First-principles data

crystal & symmetry & theory & remark & formation energy [eV atom⁻¹] \\
\hline
rhombohedral bismuth ferrite & R3c, No. 161 & DFT (r2SCAN) & not the ground state; doubtful: it includes the strain energy of another functional's geometry & -1.45 \\